crystal  space group  case  functional  remark  result
barium-doped HfO2 in the polar Pca2_1 phase, Ba on 3.12% of cation sites with compensating V_O on 1.56% of O sites  -  ε = +3% (biaxial), (111) film, Hf31BaO63 SQS supercell, uniform P reversal, oxygen moving across the cation planes via a Pbcm structure  r2SCAN+rVV10  not checked against measurements  polarization reversal barrier 176.1 meV per formula unit; ΔE(reversed − initial), same dopant site occupancy 1.2 meV per formula unit; ½ΔP on switching, c-axis component 73.2 μC/cm2; spontaneous polarization along the film normal 41.2 μC/cm2
single interstitial La atom in a-AlN  -  in charge state +1, EF = (E_VBM + E_CBM)/2, averaged over the most favourable site per cell  r2SCAN+rVV10 on r2SCAN geometries  not checked against measurements; a learned potential made the glass; the glass settled further in some cells  solution energy relative to bulk La -0.48 eV; formation energy with μ_La set to the energy of an isolated La atom -4.70 eV
AlN(0001) with 75% of the surface Al atoms bearing NH2 and 25% bearing NH3  -  reaction N-H* + Hf(OtBu)4 → N-Hf(OtBu)3* + tBuOH (Hf(OtBu)4 = tetrakis(tert-butoxo)hafnium), 1.00 nm² surface unit cell, gas-phase pressure of 10 Pa  transition-state theory on HSE06-D3(BJ)//r2SCAN+rVV10  r2SCAN+rVV10 missed its lab check on sticking probabilities; crowded by its periodic images; the polar slab has an unscreened field  Arrhenius activation energy of the reaction from the adsorbed state at 250 °C 1.13 eV; log10 of the forward rate constant from the adsorbed state (s⁻¹) at 250 °C -2.8; log10 of the backward rate constant (s⁻¹) at 250 °C 12.9; log10 of the reaction probability at 250 °C -11.9
a parallel bilayer of InSe in AbbA BccB stacking  -  at -4% biaxial strain, sites lettered from the bottom, anions in capitals  r2SCAN+rVV10  not checked against measurements  highest valence-band energy minus the top-side vacuum energy, at 0.21 of the way from the Γ point to the K point -6.207 eV; layer 1 character of the valence-band maximum (bottom layer = 1) 50 %; layer 2 character of the valence-band maximum (bottom layer = 1) 50 %; conduction band minimum at Γ relative to the top vacuum level -3.979 eV; wavefunction weight on layer 1 from the bottom at the conduction band edge Ec 50 %; wavefunction weight on layer 2 from the bottom at the conduction band edge Ec 50 %
gas-phase dissociative ionization e⁻ + Co(OMe) → Co⁺ + OCH3 + 2 e⁻  -  -  r2SCAN-D4//ωB97X-D3(BJ)  not checked against measurements; a ground state's spin is unsure  thermodynamic energy threshold E_thr at 0 K 10.89 eV
one magnesium atom on a free-standing, defect-free hexagonal BN monolayer  -  -  rev-vdW-DF2 on r2SCAN+rVV10 geometries  the same calculation in r2SCAN+rVV10 missed its lab check  maximum binding energy over all sites, relative to the free atom (positive = bound) 0.15 eV; energy at the top of the pass-through barrier, relative to the atom far from the sheet 6.65 eV
monoclinic HfO2  P21/c  Co on Hf's site, net spin 4 μB at charge -1 and 3 μB at charge -2  HSE06 hybrid DFT  -  ΔQ (-1/-2) 1.90 amu^½ Å; largest atomic displacement between the -1 and -2 charge states 0.14 Å
Al(CH3CH(CH2)CH3)I2 on the Al-terminated Al3Ta(110) surface  -  -  optB88-vdW//rev-vdW-DF2  the same calculation in rev-vdW-DF2 missed its lab check  adsorption energy E_ads (negative = bound) -2.35 eV; formation energy relative to Al(s), CH4(g), HI(g) and H2(g) -1.97 eV
amorphous SiO2 surface bearing 4.1 OH groups per nm²  -  bis(ethylcyclopentadienyl)ruthenium adsorbed on a full inhibitor layer of 1,2,4-triazole (bound by triazole + OH* → C2H2N3* + H2O; 3.4 per nm²), slab cell with a surface area of 1.45 nm²  transition-state theory on r2SCAN+rVV10  not checked against measurements; one patch of a glass that a learned potential made; the slab has a lower form; with estimated vibrations  Arrhenius parameter Ea of molecular desorption at 250 °C 0.68 eV; log10(ν_des / s⁻¹) for desorption of the intact molecule at 250 °C 18.2; log10 of the rate coefficient for molecular desorption in s⁻¹ at 150 °C 10.1; log10 of the rate coefficient for molecular desorption in s⁻¹ at 250 °C 11.7; log10 of the rate coefficient for molecular desorption in s⁻¹ at 350 °C 12.7
F_O in amorphous In-Ga-Zn-O (In:Ga:Zn = 1:3:6)  -  EF = EC, μ = ½E(F2) and ½E(O2), site with original d(O–Ga) = 1.83 Å, d(O–Zn) = 2.04 Å, d(O–In) = 2.13 Å  DD-PBE0  a learned potential made the glass; not checked against measurements; one site in one model  formation energy in charge state +1 -0.14 eV; formation energy in charge state -1 -0.10 eV
reaction Mo(PhMe)* → Mo(cyclo[C(CH2)CHCHCHCHCH])* + H* on Mo(110)  -  -  RPBE//rev-vdW-DF2  this method puts whole depositions too far uphill  ΔE_rxn (species adsorbed separately) -0.58 eV
amorphous mixed oxide of indium, gallium and zinc in the atomic proportions 2:1:1  -  O atom (bonded to 3 In and 1 Zn; 2.79 Å from the defect) at interstitial H (charge -1; as a hydroxyl; nearest metals In at 2.4 Å, In at 2.6 Å, Zn at 2.6 Å, In at 2.6 Å and In at 3.3 Å)  LAK on r2SCAN geometries  such values missed their lab check; a learned potential made the glass; it may ionize in a larger cell; metals trap two of the electrons, and in HSE06 such forms are almost never as stable as charge +1  ¹⁷O quadrupolar coupling constant C_Q 3.66 MHz
reaction Rh(cod)(Cp)* → Rh(cyclo[CCHCHCHCH])(cod)* + H* on Rh(111)  -  cod: 1,5-cyclooctadiene  harmonic transition-state theory on rev-vdW-DF2  this method missed its lab check on barriers  log10 of the forward rate constant in s⁻¹ at 200 °C 8.7; log10 of the forward rate constant in s⁻¹ at 300 °C 9.4; log10 of the forward rate constant in s⁻¹ at 400 °C 10.0; log10 kb (s⁻¹ per site, unit coverages) at 300 °C -8.1; base-10 logarithm of the reactive sticking coefficient at 300 °C 0.0
gaseous NiOCl  -  name: chlorooxonickel  B2GP-PLYP-D3(BJ)//ωB97X-D3(BJ)  the doublet is spin-contaminated, so the true gap may differ much  E_elec(S = 1/2) − E_elec(S = 3/2) 0.14 eV
short-circuited NiSi2(111)/GaN(0001)/NiSi2(111) capacitor with a wurtzite film and Si-terminated electrodes  -  8 cation planes thick, fluorite-type NiSi2 strained to fit the film, abrupt single-domain model, planes counted from the interface that the polarization points away from  r2SCAN+rVV10  not checked against measurements  mean net Bader charge on the cations of cation layer 1 1.60 e; mean net Bader charge on the cations of cation layer 2 1.61 e; mean net Bader charge on the cations of cation layer 3 1.62 e; mean net Bader charge on the cations of cation layer 4 1.62 e; mean net Bader charge on the cations of cation layer 5 1.62 e; mean net Bader charge on the cations of cation layer 6 1.62 e
O on N's site in a stack of amorphous HfO2 between TiN(111) electrodes with 5.2 more O per nm²  -  3.6 Å inside the electrode from interface 1, at a site bonded to 6 Ti, 8.6×10¹³ per cm²  r2SCAN meta-GGA  one site in one model; not checked against measurements  defect formation energy at the electrode Fermi level, referenced to O2 and N2 molecules -1.83 eV
bare Co(0001)  -  C atom (in CH3In; bonded to 3 H and In) of reacted InMe3 (split into CH3In (on Co) and 2 × CH3 (on Co)), coverage 1.19 per nm²  RPBE ΔSCF on r2SCAN+rVV10 geometries  not checked against measurements; other products may be lower; the hole is probably overscreened in this small cell; a charge-transfer final state, so the main line may lie higher  ΔBE(C 1s) vs. C bonded to 3 H and In in InMe3(g) (adsorbate-free surface work function added) -0.54 eV
O2 interstitial in amorphous Ga-Zn oxide with a cation ratio of Ga:Zn = 2:1  -  void-adjacent site where it sits as triplet O2 in charge state 0, neither O bonded to a metal  HSE06 (relaxed in HSE06)  a learned potential made the glass; not checked against measurements, and a related check on crystals missed; one site in one model  charge-state transition level (0/2-) under the CBM 0.68 eV; charge-state transition level (0/1-) under the CBM 0.88 eV; charge-state transition level (1-/2-) under the CBM 0.48 eV
near-interfacial V_O in an amorphous SiO2/InGaZnO4 bilayer, both layers amorphous  -  6.3 Å into the amorphous InGaZnO4 from interface 2, total charge 0, reaction: the O vacancy + H2 → 2 H on its cations  r2SCAN+rVV10 + transition-state theory with a kT/h prefactor  one path at one site in one model; the products have a lower arrangement; not checked against measurements  log10(k_rev/s⁻¹) with zero-point energy correction at 125 °C 5.2; log10(k_rev/s⁻¹) with zero-point energy correction at 400 °C 8.6
otherwise H-covered 4H-SiC(0001)  -  reaction C2H5* → H* + C2H4(g) (β-hydride elimination; the group's β H atom goes to the Si atom that bore the alkyl) at two neighbouring top atoms (Si-C2H5 and Si-H), 0.98 nm² cell  rev-vdW-DF2//r2SCAN+rVV10  not checked against measurements  overall reaction energy, products separated 1.31 eV; ΔE_rxn (adsorbed products, before desorption) 1.17 eV; E_des of the gaseous product 0.13 eV
pair of bare W(110) and, as its reference, amorphous SiO2 with 4.1 OH/nm²  -  initial uptake of Hf(NO3)4 after the inhibitor aniline (100 Pa; a full layer wherever it stays), gas-phase precursor at a pressure of 10 Pa  transition-state theory on rev-vdW-DF2//r2SCAN+rVV10 (no better than guessing on published processes)  this method missed its lab check on sticking probabilities; first steps on ideal surfaces, not a film's selectivity; one patch of a glass that a learned potential made; the slab has a lower form; this approach missed its lab check on selectivity; uptake on W(110) is rough  orders of magnitude by which uptake on W(110) is faster than on SiO2 at 150 °C 4.7; orders of magnitude by which uptake on W(110) is faster than on SiO2 at 250 °C 5.0; orders of magnitude by which uptake on W(110) is faster than on SiO2 at 350 °C 5.2
decomposition of the SiN adsorbate to N and Si adatoms on aluminum-terminated RuAl(100)  -  -  RPBE//rev-vdW-DF2  -  activation energy (Ea) relative to the adsorbed reactant state 1.39 eV
cubic diamond (carbon)  -  iridium at a substitutional site (Ir_C), minimum-energy configuration at every charge state  HSE06 hybrid DFT  -  minimum principal component of the elastic dipole tensor, charge state -1, Fermi level at the valence band maximum (positive for expansion) 36.0 eV; middle eigenvalue of the elastic dipole tensor, charge state -1, EF at the valence band maximum (positive for lattice expansion) 36.0 eV; largest principal elastic dipole component, q = -1, Fermi level referenced to and set at the VBM (positive sign for lattice dilation) 51.9 eV
out-of-plane pair of neighboring N_S substitutions in unsupported monolayer 2H-WS2  -  -  r2SCAN+rVV10  such values missed their lab check  charge-state transition level (0/1-) referenced to the VBM 1.12 eV; charge-state transition level (0/1-) under the CBM 0.85 eV; (0/-1) charge transition level relative to the vacuum level -4.83 eV; charge-state transition level (1-/2-) referenced to the VBM 1.91 eV; charge-state transition level (1-/2-) under the CBM 0.06 eV; (-1/-2) charge transition level relative to the vacuum level -4.04 eV
reaction cyclo[CH2CH2CH2CH2CH]* → cyclo[CH2CH2CH2CHCH]* + H* on N-terminated ε-TaN(10-11)  -  -  harmonic transition-state theory on r2SCAN+rVV10//rev-vdW-DF2  the same calculation in rev-vdW-DF2 missed its lab check on barriers  log10 of the forward rate constant in s⁻¹ at 200 °C 10.2; log10 of the forward rate constant in s⁻¹ at 300 °C 10.8; log10 of the forward rate constant in s⁻¹ at 400 °C 11.2; log10 kb (s⁻¹ per site, unit coverages) at 300 °C 2.7
amorphous In-Ga-Zn oxide (In:Ga:Zn = 1:2:1)  -  Ga atom (bonded to 5 O; 3.03 Å from the defect) at interstitial H (charge +1; as a hydroxyl; nearest metals Ga at 2.5 Å, In at 2.7 Å, Zn at 2.7 Å, In at 2.9 Å and Ga at 2.9 Å)  HSE06 on r2SCAN geometries  such values missed their lab check; a learned potential made the glass  ⁷¹Ga NMR quadrupolar coupling parameter C_Q 13.5 MHz
bare Ru(0001)  -  ordered monolayer of the thiol C12H10S (R-SH → RS* + ½ H2, R = biphenyl-4-yl), 3.97 molecules per nm², 2 per cell  BEEF-vdW on rev-vdW-DF2 geometries  not checked against measurements  ΔE_rxn per molecule (vs uncoated surface + gas, negative if favourable) -2.29 eV; work function of the surface without the monolayer 5.24 eV
gaseous InI2  -  name: indium diiodide  binary-encounter-Bethe (BEB) theory on Hartree-Fock orbitals with an ωB97M-V threshold  not checked against measurements  maximum total electron ionization cross section σ_max 14.5 Å²; incident electron energy at maximum ionization cross section 56 eV
BiO6Re2  No. 15  r2SCAN-optimized geometry with lattice parameters b < c < a  DFT (PBEsol)  -  ρ0λ from the directionally averaged conductivity in the constant-mean-free-path approximation 29.6 ×10⁻¹⁶ Ω m²
perovskite SrTiO3 with 1 La_Sr and 1 Li_Sr substitutions in 4 formula units  -  most stable configuration found, fully relaxed, monoclinic Cm, pseudocubic a ≤ b ≤ c  DFT (PBEsol)  not checked against measurements; the cell is polar, so this may be a frozen ferroelectric's response; omits the quantum motion that keeps real SrTiO3 non-polar; includes local shifts around the defects  ionic polarization calculated from formal charges 33.4 μC/cm2
the reaction SiN* → N* + Si* on Si-terminated tetragonal WSi2(112)  -  -  RPBE//rev-vdW-DF2  the surface itself rearranges; the saddle has no imaginary mode on a rigid slab  activation energy (Ea) relative to the adsorbed reactant state 0.49 eV
Fd-3m Si_(1−x)Te_x with x = 1.56% (7.7×10²⁰ substitutional Te atoms per cm³)  -  neutral dopants on a regular lattice, r2SCAN cell of the dopant-free crystal, SOC off  TASK on r2SCAN geometries  the same calculation in HSE06 missed its lab check  rigid-band conductivity effective mass of the pure host at the same free-electron density 0.360 m_e; unscreened Drude plasma frequency of the pure host with equivalent rigid-band electron doping 2.44 eV